First-principles data

r2SCAN+rVV10 run on clean InP(110) surface, surface In atom (bonded to 3 P, and to O of the adsorbate; 0.5 Å below the adsorbate-free surface's top heavy atom) beside intact adsorbed acetylacetone (enol), adsorption density 0.68 nm⁻² finished: shortest bond length In-P = 2.53 Å, longest bond length In-P = 2.54 Å, bond length In-O (to the adsorbate) = 2.31 Å